DFT results

MEAM (force field) run on Ag8Cu (space group P-31m) finished: volume = 16 A^3/atom
HSE06 run on Ga8Co2Mn (110) surface (space group Cmmm, No. 65), 6.4 Å film (remark: doubtful: it includes the strain energy of another functional's geometry) finished: surface energy = 1.1 J m-2